Simulation summary

With DFT-PBEsol, we obtain for the band of the Si-O stretch of OH bonded to Hf and Si (one mode per cell) at the reacting site after the step O-H* + HfCl4 → O-HfCl3* + HCl on Si(100)-(2×1) with coadsorbed OH and H (one pair per dimer, all OH along one edge of the dimer row) (lateral cell size 1.2 nm²) (remark: the product may have lower forms) a harmonic frequency of 699 cm-1. With rev-vdW-DF2, we obtain for the band of the rock of CH3 bonded to C (mixed with the wag of CH2 bonded to C and Si; C-C stretch of CH2 bonded to C and Si; the higher in wavenumber of 2 such; one mode per cell) at the reacting site after the step O-H* + Si(nPr)Cl3 → O-Si(nPr)Cl2* + HCl on Q³ α-cristobalite SiO2(101) surface (4.9 SiOH nm⁻²) (lateral cell size 1.6 nm²) (remark: such values missed their lab check in r2SCAN+rVV10; the product may have lower forms) a harmonic frequency of 1051 cm-1.